| formula | space group | case | functional | remark | result |
|---|---|---|---|---|---|
| Sc4CSeS2 | Cccm | - | vdW-DF-C09 | - | density of states within about 0.4 eV of the Fermi level 0.371 states/eV per atom |
| YSn3 | P4/mmm | on the lattice of NpSn3 | PBEsol | - | density of states within about 0.4 eV of the Fermi level 0.477 states/eV per atom; highest zone-centre vibration of the computed cell 169.5 cm⁻¹ |
| Hf-Zr-Mg compound HfZr2Mg3 | I4/mmm | - | r²SCAN | - | density of states within about 0.4 eV of the Fermi level 0.660 states/eV per atom |
| iron ruthenium silver oxide FeRuAg2O8 | I-4 | - | PBEsol | - | density of states within about 0.4 eV of the Fermi level 0.324 states/eV per atom; spin polarisation near the Fermi level 28.50 %; largest spin moment on one atom 0.930 μB |
| C7H6N2S8 | C2 | - | LDA | doubtful: a missing or small moment may come from starting with too little spin, or none | density of states within about 0.4 eV of the Fermi level 0.126 states/eV per atom |
| Ni7Ge2Si2 | P3m1 | 3 GPa | PBEsol | - | density of states within about 0.4 eV of the Fermi level 0.505 states/eV per atom |
| Ti-Mo-Co compound TiMoCo10 | R-3 | - | PBEsol | - | density of states within about 0.4 eV of the Fermi level 1.263 states/eV per atom; spin polarisation near the Fermi level -29.44 %; largest spin moment on one atom 1.232 μB |
| Fe2BC3 | Fmm2 | on the lattice of Ru2BC3 | PBEsol | - | density of states within about 0.4 eV of the Fermi level 0.697 states/eV per atom; spin polarisation near the Fermi level -63.66 %; largest spin moment on one atom 2.477 μB |
| MoReS4 | P-3m1 | - | rev-vdW-DF2 | - | density of states within about 0.4 eV of the Fermi level 0.562 states/eV per atom |
| ordered HfTaS2.5Se1.5 | P3m1 | - | r2SCAN+D3(BJ) | - | density of states within about 0.4 eV of the Fermi level 0.330 states/eV per atom |
| Ti-Ag-Pd-Zn compound Ti8AgPdZn2 | I4/mmm | - | HISS | - | density of states within about 0.4 eV of the Fermi level 0.385 states/eV per atom |
| ZrMo3S5Te3 | P3m1 | - | HSE06+D3(BJ) | - | density of states within about 0.4 eV of the Fermi level 0.152 states/eV per atom; spin polarisation near the Fermi level 28.92 %; largest spin moment on one atom 0.402 μB |
| ordered Zr1.5Ti1.5CN2 | Pmm2 | uniaxial strain ε = +2.4% along [010] | rVV10 | - | density of states within about 0.4 eV of the Fermi level 0.361 states/eV per atom |
| ordered Ir2Si0.5Ge0.5 | Pmn2_1 | - | r2SCAN+rVV10 | - | density of states within about 0.4 eV of the Fermi level 0.473 states/eV per atom |
| ordered FeCo2In0.75Ga0.25 | Pm-3m | - | AM05 | - | density of states within about 0.4 eV of the Fermi level 0.675 states/eV per atom; spin polarisation near the Fermi level -32.39 %; largest spin moment on one atom 2.863 μB |
| ordered Zr0.5Ti1.5B | P-1 | +0.75% (100) biaxial strain | HSE06 | - | density of states within about 0.4 eV of the Fermi level 0.443 states/eV per atom; energy relative to the unstrained cell 1.793 meV/atom; mean in-plane stress, positive in tension 2.665 GPa |